Computed values

silicon substituting for aluminum at the coincidence interface of NiAl(110) with N-terminated wurtzite-type AlN(000-1), one solute per 0.93 nm² of interface, lattice-matched at 8:11 surface cells with a 12.4° twist, mismatch strain of 3.7% and -2.7% taken up by AlN | r²SCAN (remark: not checked against measurements; an idealized interface, with no sites tried inside the AlN; the conductor would break within itself first) | free-surface segregation energy from a substitutional site in bulk NiAl (negative if bound) (solute on the NiAl fracture surface) -0.48 eV